1. an interstitial N2 molecule in amorphous InGaZnO4 of low density (5.24 g/cm³), mean over sites beside voids, Fermi level at the conduction band minimum, against N2 gas: HSE06 (remark: a learned potential made the glass; not checked against measurements; without dispersion) defect formation energy, q = 0 0.13 eV
2. NbH3/NbSi2(10-12) (Si-terminated): RPBE//rev-vdW-DF2 (remark: the same calculation in rev-vdW-DF2 missed its lab check; the surface itself rearranges) formation energy relative to Nb(s) and H2(g) -0.29 eV
3. SiH(CH3)2 on the (0001) surface of ruthenium: rev-vdW-DF2 (remark: this method missed its lab check) energy of formation from CH4(g), SiH4(g) and H2(g) -1.59 eV
4. CCC adsorbed on the Si-terminated TiSi(210) surface (b < c < a): RPBE//rev-vdW-DF2 (remark: the same calculation in rev-vdW-DF2 missed its lab check) formation energy with CH4(g) and H2(g) as reference states 5.83 eV
5. SiH3SiH2(ads) on F-precovered Ir(111) with an F areal density of 11.6 × 10^14 cm⁻², 1.03 nm² surface supercell: r2SCAN+rVV10//rev-vdW-DF2 (remark: the same calculation in rev-vdW-DF2 missed its lab check on clean surfaces; a bond is so stretched that an adsorbate may be little more than its pieces) formation energy with SiH4(g) and H2(g) as reference states -3.78 eV
6. cyclo[CH2CH2CH2CH2CH] adsorbed on Co/Si-terminated CoSi2(110): r2SCAN+rVV10//rev-vdW-DF2 (remark: the same calculation in rev-vdW-DF2 missed its lab check) formation energy with CH4(g) and H2(g) as reference states 3.70 eV
7. CF2C(O)CC(CF)O adsorbed on Cu(111): rev-vdW-DF2 (remark: this method missed its lab check) formation energy relative to H2O(g), CH4(g), HF(g) and H2(g) 11.65 eV
8. MoH on the (111) surface of molybdenum: rev-vdW-DF2 (remark: this method missed its lab check) formation energy relative to Mo(s) and H2(g) -0.42 eV
9. NH2 on the (111) surface of rhodium: RPBE//rev-vdW-DF2 (remark: the same calculation in rev-vdW-DF2 missed its lab check) formation energy with NH3(g) and H2(g) as reference states 0.08 eV
10. O interstitial in amorphous In-Ga-O (In:Ga = 3:1), at a site where it rests at charge 0 as a peroxide ion, with O bonded to Ga at 2.03 Å, Ga at 2.03 Å, In at 2.22 Å, and O bonded to In at 2.25 Å, In at 2.29 Å, Fermi level at the conduction band minimum, against ½O2: r2SCAN (remark: a learned potential made the glass; not checked against measurements, and a related check on crystals missed; a single hole may be bound too weakly; one site in one model) defect formation energy, q = -1 0.49 eV
11. Ni(cyclo[CCHCHCHCH])(NO) adsorbed on Ni-terminated δ-Ni2Si(100) (axes b < a < c): r2SCAN+rVV10//rev-vdW-DF2 (remark: the same calculation in rev-vdW-DF2 missed its lab check) reaction energy of formation from solid nickel and the gases CH4, NH3, H2O and H2 8.36 eV
12. N on O's site in amorphous In-Ga-Zn oxide (In:Ga:Zn = 1:3:2), at an O site originally bonded to Ga at 1.84 Å, Ga at 1.85 Å, Zn at 1.99 Å, Fermi level at the conduction band minimum, against ½N2 and ½O2: HSE06 (remark: a learned potential made the glass; not checked against measurements, and a related check on crystals missed; one site in one model) defect formation energy, q = +1 5.70 eV, defect formation energy, q = -1 3.58 eV
13. cyclo[CH(SiCl2)CHCHCHCH] adsorbed on Si-terminated C49-TiSi2(021) (axes a < c < b): optB88-vdW//rev-vdW-DF2 (remark: the same calculation in rev-vdW-DF2 missed its lab check) formation energy relative to HCl(g), SiH4(g), CH4(g) and H2(g) 2.88 eV
14. O vacancy in the vicinity of the a-In3GaZn2O8/a-HfO2 interface, z = 2.0 Å into a-HfO2 (z = 0 at interface 1), bonding neighbors: 2 Hf, 1 Zn, E_F = 0 at the a-In3GaZn2O8 VBM, O2 molecules as chemical potential reference: r2SCAN (remark: one site in one model; not converged with the cell's size; not checked against measurements) formation energy (q = 0) 5.01 eV
15. Cl on O's site in amorphous In-Ga-Zn oxide (In:Ga:Zn = 3:1:1), at an O site originally bonded to In at 2.06 Å, In at 2.06 Å, In at 2.17 Å, Fermi level at the conduction band minimum, against ½Cl2 and ½O2: DD-PBE0 (remark: a learned potential made the glass; not checked against measurements; one site in one model; includes a lasting rearrangement of the glass) defect formation energy, q = -1 1.81 eV
16. Ru(acac)(CO) adsorbed on Ru/Si-terminated CsCl-type RuSi(110), acac: acetylacetonate: r2SCAN+rVV10//rev-vdW-DF2 (remark: the same calculation in rev-vdW-DF2 missed its lab check) formation energy ΔE_f with respect to solid ruthenium and gaseous CH4, H2O and H2 6.82 eV
17. Ta((CH3)3CN)(N(CH3)2) adsorbed on N-terminated ε-TaN(10-11): optB88-vdW//rev-vdW-DF2 (remark: the same calculation in rev-vdW-DF2 missed its lab check) formation energy ΔE_f with respect to solid tantalum and gaseous CH4, NH3 and H2 1.21 eV
18. Ta monovacancy in a-Ta2N, averaged over sites: PBEsol on r2SCAN geometries (remark: not checked against measurements; a learned potential made the glass; sites were chosen for an easy hop of the host's atom) formation energy under Ta-rich conditions (μ_Ta set to bulk Ta) 2.33 eV
19. CH2CHCO on the (0001) surface of cobalt: r2SCAN+rVV10//rev-vdW-DF2 (remark: the same calculation in rev-vdW-DF2 missed its lab check) energy of formation from CH4(g), H2O(g) and H2(g) 3.54 eV
20. interstitial H near the Si3N4/Si(001) interface, 1.3 Å into the amorphous Si3N4 from interface 2, bonded to 1 N at charge +1, bonded to 1 Si at charge -1, Fermi level at the VBM of Si, against H2 molecules: HSE06 (remark: one site in one model; a lower state of another sort isn't counted; the defect moves or rebonds away from this site; not checked against measurements) formation energy (q = 0) 1.57 eV
21. intact O2 molecule in the interstitial space of amorphous In–Ga–Zn oxide (In/Ga/Zn = 2/1/1), at a site beside a void where it rests at charge 0 as a triplet O2 molecule, with O bonded to In at 2.54 Å, In at 2.57 Å, and O bonded to no metal, Fermi level at the conduction band minimum, against O2 gas: HISS (remark: a learned potential made the glass; not checked against measurements, and a related check on crystals missed; without dispersion; one site in one model; includes a lasting rearrangement of the glass) defect formation energy, q = -2 -0.98 eV
22. adsorbed CH3CH2CH2CH on N/Ti-terminated TiN(100): r2SCAN+rVV10//rev-vdW-DF2 (remark: the same calculation in rev-vdW-DF2 missed its lab check) formation energy with CH4(g) and H2(g) as reference states 3.74 eV
23. adsorbed SiH3SiH2 on tetragonal MoSi2(112) (Si termination, 19.4 Mo/nm² preadsorbed), 1.24 nm² surface supercell: r2SCAN+rVV10//rev-vdW-DF2 (remark: the same calculation in rev-vdW-DF2 missed its lab check on clean surfaces; a pose with a barely broken bond is lower; an adsorbed state may be short-lived) formation energy with SiH4(g) and H2(g) as reference states -3.69 eV, adsorption energy difference from the bare surface (positive if weaker) -2.73 eV
24. SiHCH3/Mo5Si3(110) (Si-terminated): optB88-vdW//rev-vdW-DF2 (remark: the same calculation in rev-vdW-DF2 missed its lab check; some starts fell apart, so it may be short-lived) energy of formation from CH4(g), SiH4(g) and H2(g) -0.58 eV
25. interstitial Cl in amorphous In-Ga-Zn oxide (In:Ga:Zn = 1:3:6), at a site where it rests at charge -1 as a chloride ion, with Cl bonded to Zn at 2.28 Å, Zn at 2.34 Å, Fermi level at the conduction band minimum, against ½Cl2: HSE06 (relaxed in HSE06) (remark: a learned potential made the glass; not checked against measurements; one site in one model) defect formation energy, q = -1 -0.89 eV
26. SiClN(C(CH3)(NCH(CH3)2))(CH(CH3)2) adsorbed on the (111) surface of NiSi terminated by both Ni and Si: r2SCAN+rVV10//rev-vdW-DF2 (remark: the same calculation in rev-vdW-DF2 missed its lab check; the surface itself rearranges) E_form relative to CH4, NH3, SiH4, HCl and H2 gases 4.08 eV
27. V_O near the interfaces of a Hf0.5Zr0.5O2/SiO2 bilayer on Si(001), 0.4 Å into the amorphous SiO2 from interface 3, the second interface of SiO2 with Hf0.5Zr0.5O2, at a site bonded to 1 Hf + 1 Si + 1 Zr, Fermi level at the VBM of Si, against O2 molecules: HSE06 (remark: one site in one model; not converged with the cell's size; not checked against measurements) formation energy (q = +2) 5.85 eV, formation energy (q = +1) 6.72 eV